{"compound": "vacant Ge site near the interface between a SiO2 layer and the underlying Si0.75Ge0.25(110) held at the in-plane lattice constant of Si", "system": "depth in Si0.75Ge0.25 = 4.8 Å relative to interface 1, first-shell neighbours 1×Ge, 3×Si", "method": "HISS", "remark": "one site in one model; shallow levels aren't counted; a nearby site is lower; a lower state of another sort isn't counted; the carrier is trapped on other atoms nearby", "stable defect charge at EF − EV = 0, with EV that of Si0.75Ge0.25 [e]": 0.00, "favored charge state under n-type-limit conditions, EF = EC of Si0.75Ge0.25 [e]": -2}
{"compound": "Pt_Si associated with H near the HfO2/SiO2/Si0.75Ge0.25(001) interface, Si0.75Ge0.25 strained to Si", "system": "depth 3.1 Å in Si0.75Ge0.25 from interface 1, upper Si0.75Ge0.25(001)/SiO2 interface", "method": "HISS", "remark": "one site in one model; shallow levels aren't counted", "stable defect charge at EF − EV = 0, with EV that of Si0.75Ge0.25 [e]": 1, "favored charge state under n-type-limit conditions, EF = EC of Si0.75Ge0.25 [e]": -1}